DFT results

| Crystal | Symmetry | Case | Functional | Remark | γ_surf [J m⁻²] |
|---|---|---|---|---|---|
| Zr3P | P42/n | (211) surface | DFT (r2SCAN) | - | 1.9 |
| ZrNa2O3 (10-1) surface | C2/m | - | DFT (r2SCAN) | - | 0.8 |
| Ga2Pd6La3 (211) surface | Im-3m | - | DFT (r2SCAN) | - | 1.2 |
| AlGaInSb3 (116) surface | Imm2 | - | r2SCAN+rVV10 | - | 0.7 |
| Hf6CuN4 (110) surface | Cmcm | - | DFT (r2SCAN) | - | 2.3 |
| AuIrBa3 (101) surface | P2_1/m | - | DFT (r2SCAN) | - | 0.3 |
| Hf2Sb3Te (100) surface | Pnnm | - | r2SCAN+rVV10 | - | 0.8 |
| TaLiO2 (0001) surface | P6_3/mmc | - | r2SCAN+rVV10 | - | 1.4 |
| Ag4Pd3 (10-17) surface | R-3m | - | DFT (r2SCAN) | - | 1.1 |
| Ba2ZnO3 | Pnma | (111) surface | DFT (r2SCAN) | - | 0.7 |
| Mg26PbSe27 (100) surface | Fm-3m | - | DFT (r2SCAN) | - | 0.4 |
| GaPd3Li4 (321) surface | Im-3m | - | DFT (r2SCAN) | - | 1.0 |
| Bi3Te2S2 | C2/m | (31-1) surface | r2SCAN+rVV10 | perhaps lowered by a distortion | 0.2 |
| full-Heusler Pd2MgSb (110) surface | - | - | r2SCAN+rVV10 | - | 1.0 |
| Ni3Se8 (10-11) surface | R-3 | - | r2SCAN+rVV10 | - | 0.6 |
| 4H-RuBaO3 (10-11) surface | - | - | DFT (r2SCAN) | - | 1.1 |
| Nb2Ca4O9 (10-3) surface | P2_1/c | - | DFT (r2SCAN) | - | 1.0 |
| Zn3Mg2SeS4 (71-2) surface | Cm | - | DFT (r2SCAN) | - | 0.6 |
| BaO3 | Aea2 | (111) surface | DFT (r2SCAN) | may be polar | 0.7 |
| Au4Pd3La2 (010) surface | Cmcm | - | DFT (r2SCAN) | - | 1.1 |
| Al4Y2Ba6O15 (101) surface | P2/c | - | DFT (r2SCAN) | - | 1.1 |
| chalcopyrite-type ZnGeP2 (102) surface | - | - | r2SCAN+rVV10 | - | 1.1 |
| ZnBaSiO4 (0001) surface | P6_3 | - | DFT (r2SCAN) | may be polar | 1.1 |
| Al3Zr4 (20-21) surface | P6/mmm | - | DFT (r2SCAN) | - | 2.0 |